Computed values

LAU-type SiO2 (216 K, 3 bar), unary Kr adsorption by PBE-D4 => intracrystalline transport barrier 7.10 RT, log₁₀[KH/(mmol g⁻¹ bar⁻¹)] 3.30